- Y3Sn2SbTe8 (space group C2/m): evGW0 from r²SCAN least direct gap by evGW0 2.10 eV
- β-Mg₂Si(110): r2SCAN meta-GGA surface energy 0.86 J/m2
- Ho₃NbO₇ (space group P2₁/c, #14): DFT (PBEsol) density 8.02 g/cm³, energy above competing phases 59 meV/atom
- LuTe₃ (space group Cmcm, #63): r²SCAN+rVV10 calculated band gap 0.00 eV
- NiRh₃O₆ (space group R3, #146): r2SCAN meta-GGA density 7.49 g/cm³, energy above competing phases 13 meV/atom, cohesive energy 4.76 eV/atom, states at Fermi level 0.45 per eV per atom
- LiTi₂CO₂(0001) (space group P3̄m1, #164): r2SCAN meta-GGA work function 1.28 eV
- TiPdPb (space group P4̄, #81): r2SCAN meta-GGA net magnetic moment 0.00 μB/atom
- Te4S (space group P3221), temperature: 300, bands: hse06, carriers: electrons, doping: 19: perturbation theory (r²SCAN) electronic permittivity, as AMSET was given it 19.2
- RbGaTe2 (space group C2/c): r²SCAN+rVV10 density 4.55 g/cm³, energy above competing phases 38 meV/atom, cohesive energy 3.03 eV/atom
- Mg₂HfB₆ (space group Cmmm, #65): DFT (PBEsol) phonon-limited resistivity at 300 K 9.6 μΩ cm
- Be₆Al₄Si₈C₁₁N₄ (space group P3m1, #156): r²SCAN+rVV10 net magnetic moment 0.00 μB/atom
- CuGaCl₄ (space group P4̄2c, #112): HSE06 hybrid DFT calculated least direct gap 3.86 eV, calculated band gap with spin-orbit coupling 3.77 eV
- TiMo₂C₃ (space group R3̄m, #166): r2SCAN meta-GGA bulk modulus 331 GPa
- MnCo3 (space group Cmmm), (150) surface: r2SCAN meta-GGA surface energy 2.64 J/m2
- ZnGaPS (space group R3m, #160): HSE06 hybrid DFT complexity factor of the electrons in HSE06 13.7, electron mass in HSE06, in the lightest direction 0.26 mₑ, least vertical distance from the electrons' band to the next, near its edge, in HSE06 0.17 eV, assured complexity factor of the electrons in HSE06 2.1, assured density-of-states mass of the electrons in HSE06 0.48 mₑ, least vertical distance from the electrons' band to the next, near its edge, in HSE06, up to 5 eV 0.17 eV
- SnGeS4 (space group I-42m): r²SCAN+rVV10 formation energy -0.39 eV/atom
- Au₃Ge₂Si₃P₆ (space group I4̄3m, #217): HSE06 hybrid DFT calculated band gap 0.73 eV
- RbTe2O6 (space group C2/m): DD-r²SCANH with spin-orbit coupling excess of the least direct gap over the band gap by DD-r2SCANH 0.10 eV
- ordered Ge₀.₁₂₅Si₀.₈₇₅C(101̄0) (space group P6₃mc, #186): r2SCAN meta-GGA (remark: may be polar) surface energy 3.07 J/m2
- NiPtS₂(111) (space group P4₂/m, #84), treated as non-magnetic: r2SCAN meta-GGA work function 5.07 eV
- ScTeI (space group Pmmn, #59): r²SCAN+D4 bulk modulus 21 GPa
- Pd₂Bi (space group P6₃/mmc, #194): r²SCAN+rVV10 volume 18.4 Å³/atom
- Li₂Y₂MgHfZr₃N₈ (space group P1, #1): r2SCAN meta-GGA shear modulus 92 GPa, Young's modulus 228 GPa
- Nd₂Bi(110) (space group I4/mmm, #139): r²SCAN+rVV10 surface energy 1.02 J/m2